First-principles data

Crystal, Symmetry, Theory, Remark, Energy of mixing from BaSnF6 and SrSnF6 in the R-3m structure [meV/atom]
rhombohedral BaSrSn2F12, R-3m, MS2, doubtful: it includes the strain energy of another functional's geometry, -0.106